DFT results

splitting of surface-bound HI into hydrogen and iodine adatoms on the (111) face of rhodium already carrying 3.0 CH₂CHCH₂ per square nanometer, 1.01 nm² cell / harmonic transition-state theory on rev-vdW-DF2 (remark: this method missed its lab check on clean surfaces' barriers; an adsorbed state may be short-lived; the saddle is mainly another motion than the bond's breaking) / log10 k_fwd (s⁻¹) at 200 °C: 11.0 / log10 k_fwd (s⁻¹) at 300 °C: 11.2 / log10 k_fwd (s⁻¹) at 400 °C: 11.3
the reaction Mo((CH3)3CN)2Cl2* → Mo((CH3)3CN)Cl2* + (CH3)3CN* on Mo(110) precovered with 9.1 CO per nm², 1.75 nm² cell / harmonic transition-state theory on rev-vdW-DF2 (remark: this method missed its lab check on clean surfaces' barriers; the surface itself rearranges; the layer rearranges into a higher form than its reference, and a lower one may exist; it may split as it lands; a ligand has nearly left the adsorbed molecule; the barrier may be far too high, as the path may not begin at the reactant's lowest pose; only an estimate, as no saddle converged; may be too fast, as any rise to the separated fragments isn't counted) / log10 k_fwd (s⁻¹) at 200 °C: -2.1 / log10 k_fwd (s⁻¹) at 300 °C: 0.8 / log10 k_fwd (s⁻¹) at 400 °C: 2.8
CCHCO(ads) → CCHC(ads) + O(ads) on the Ir(100) surface / harmonic transition-state theory on optB88-vdW//rev-vdW-DF2 (remark: the same calculation in rev-vdW-DF2 missed its lab check on barriers) / log10 k_fwd (s⁻¹) at 200 °C: -1.0 / log10 k_fwd (s⁻¹) at 300 °C: 1.3 / log10 k_fwd (s⁻¹) at 400 °C: 2.9 / log10(k_rev/s⁻¹) at 300 °C, per site at unit coverages: 7.4